Computed values

formula, space group, case, method, remark, result
SiO₂, I4₁/amd, (100) in-plane biaxial strain of +3%, BKS (force field), -, E(ε) − E(0) 27.33 meV per atom; mean in-plane stress σ∥ (positive = tensile) 16.62 GPa
InGaAlP₃, P3m1, (0001) in-plane biaxial strain of +1%, r2SCAN meta-GGA, -, E(ε) − E(0) 2.384 meV per atom; mean in-plane stress σ∥ (positive = tensile) 1.700 GPa
CoAg₃, P6̄m2, (0001) in-plane biaxial strain of +2%, GGA-PBE, doubtful, E(ε) − E(0) 6.895 meV per atom
Ru₂NiAl₃, Cmmm, "(001) plane strained biaxially by +1.5%, remaining dimensions unchanged", GGA-PBEsol, -, E(ε) − E(0) 8.033 meV per atom; mean in-plane stress σ∥ (positive = tensile) 6.726 GPa
WTiO4, Cmmm, +3% biaxial strain in the (010) plane, CHGNet 0.3.0 (machine-learned potential), doubtful: it relaxed to a cell whose proportions differ from the given one's by over 8%, E(ε) − E(0) 18.57 meV per atom; mean in-plane stress σ∥ (positive = tensile) 9.176 GPa
ReMoO6, P21/m, +4.5% shear strain between [001] and [010], PET-OMAD-S (machine-learned potential), doubtful, E(ε) − E(0) 17.07 meV per atom; stress in shear 9.087 GPa
NaKNiF₄, I4mm, (001) in-plane biaxial strain of +2.4%, MACE-MPA-0 (machine-learned potential), -, E(ε) − E(0) 4.236 meV per atom; mean in-plane stress σ∥ (positive = tensile) 1.821 GPa
ordered PbZr₀.₅Ti₀.₅O₃, R3m, (0001) in-plane biaxial strain of +1.6%, GGA-PBE, doubtful: it includes the strain energy of another functional's geometry, E(ε) − E(0) -2.704 meV per atom